First-principles data

At the DFT (LDA) level, In₂AlSb₃ (No. 156) shows an elastic Debye temperature of 227.3 K.
At the DFT-PBEsol level, Y₂Ge₂O₇ (yttrium pyrogermanate) (No. 12) shows an elastic Debye temperature of 439.0 K.